Simulation summary

Compound  Symmetry  System  Method  Cubic forces at classical thermal displacements percent of harmonic  Four phonon percent of heat carrying phonons scattering  Tunnelling percent of conductivity
cubic HfCa6O8  Fm-3m, No. 225  at 300 K  r2SCAN meta-GGA  15  4  5
monoclinic WScN3  P2_1/m, No. 11  at 300 K  r2SCAN meta-GGA  13  6  2
tetragonal Ba4RbSb3O  I4/mcm, No. 140  at 600 K  r²SCAN+rVV10  30  19  23
BaSrNF  R3m  at 300 K  r2SCAN meta-GGA  18  13  7
trigonal HfZnN2  P3m1, No. 156  at 600 K  r2SCAN meta-GGA  22  16  9
monoclinic PtMnSbO6  C2/c, No. 15  at 600 K  r²SCAN+U  19  7  9
monoclinic AlMnBaF7  C2/c, No. 15  at 300 K  r²SCAN+U  17  23  54
monoclinic TaNa5O5  C2/c, No. 15  at 600 K  r2SCAN meta-GGA  27  13  33
antipolar orthorhombic ZrO2  -  at 600 K  r2SCAN meta-GGA  17  8  20
B11 AuTi  P4/nmm, No. 129  at 300 K  r2SCAN meta-GGA  15  15  0.00
IrO2F  Cc  at 600 K  r2SCAN meta-GGA  22  8  3
rhombohedral MoBa3O6  R-3, No. 148  at 300 K  r2SCAN meta-GGA  17  5  12
Sr2Cu3O5  Cmmm  at 600 K  r2SCAN meta-GGA  26  12  15
SrZnOS  P63mc  at 300 K  r2SCAN meta-GGA  22  11  1
monoclinic Cr5CsSe8  C2/m, No. 12  at 600 K  r2SCAN meta-GGA  24  15  11
AuF  Pnma  at 300 K  r²SCAN+rVV10  18  17  2